Calculated properties

PBE0 run on rhombohedral ZnGeO3 (space group R-3c, #167), on the lattice of ZnSnO3 finished: calculated band gap Eg = 2.32 eV
DFT-LDA run on orthorhombic HgCu2SiTe4 (space group Pmn2_1, #31) (remark: doubtful: the gap is so narrow that the bands may be crossed or inverted) finished: calculated band gap Eg = 0.05 eV
rVV10 run on epsilon-Ti2N (space group P4_2/mnm, #136), -2.4% biaxial strain in the (100) plane finished: calculated band gap Eg = 0.00 eV
PBEsol+SOC run on CoNi2Hg (space group P4/mmm) finished: calculated band gap Eg = 0.00 eV
HSEsol run on hexagonal NiSrSe3 (space group P6_3mc, #186) finished: calculated band gap Eg = 0.00 eV
HSE06 hybrid DFT run on cubic Ir4ErMg (space group F-43m, #216) finished: calculated band gap Eg = 0.00 eV
vdW-DF2 run on tetragonal Hf5S4 (space group I4/m, #87) finished: calculated band gap Eg = 0.00 eV
PBEsol+DMFT run on TiSnVS6 (space group P-31c) finished: calculated band gap Eg = 0.00 eV
r2SCAN50 run on trigonal NiLi2O2 (space group P-3m1, #164), spins parallel finished: calculated band gap Eg = 9.36 eV
GAM run on Ag4WO5 (space group I4/m), +1% biaxial strain in the (001) plane finished: calculated band gap Eg = 0.52 eV
HSE06+D3 run on SiF4 (space group C2/c) finished: calculated band gap Eg = 10.26 eV
HSE06 hybrid DFT run on orthorhombic Al6Ag2NiMo (space group Amm2, #38), -2% uniaxial strain along [100] finished: calculated band gap Eg = 0.00 eV
DFT (PBEsol) run on W2CoAg4Cu (space group P4/mmm), on the lattice of W2CoPt4Cu finished: calculated band gap Eg = 0.00 eV
HSE06+D3(BJ) run on triclinic C8H21NO4S (space group P-1, #2) finished: calculated band gap Eg = 7.65 eV
DFT-LDA run on tetragonal Ta2BaK2O7 (space group I4/mmm, #139), on the lattice of K2SrTa2O7 finished: calculated band gap Eg = 2.07 eV
r2SCAN meta-GGA run on CuBiS2 (space group I-42d) finished: calculated band gap Eg = 0.22 eV [lab value: CuBiS2 (Pnma): band gap = 1.65 eV]
AM05 run on Fe2Pd3Ni3 (space group Pm), +1.5% biaxial strain in the (001) plane, other dimensions held finished: calculated band gap Eg = 0.00 eV
rSCAN run on NbCo2Si (space group Fm-3m) finished: calculated band gap Eg = 0.00 eV
HSE06 hybrid DFT run on rhombohedral FeTlCl6 (space group R-3, #148), spins 120° spiral finished: calculated band gap Eg = 2.14 eV
r2SCAN meta-GGA run on tetragonal Ag2Pd5Te (space group I4mm, #107), +1.2% uniaxial strain along [001] finished: calculated band gap Eg = 0.00 eV
DFT (PBEsol) run on AlB2-type Ga2Ba finished: calculated band gap Eg = 0.00 eV
r2SCAN meta-GGA run on trigonal MoWO6 (space group P3m1, #156), P3m1 order with 67% unlike pairs finished: calculated band gap Eg = 2.12 eV
HSE06 hybrid DFT run on cubic GaLiC4N4 (space group P-43m, #215) finished: calculated band gap Eg = 7.92 eV
DFT (PBEsol) run on CrB-type YSi, +0.75% shear strain between [001] and [010] finished: calculated band gap Eg = 0.00 eV [lab value: unstrained YSi (Cmcm): band gap = 0 eV (metallic, no gap)]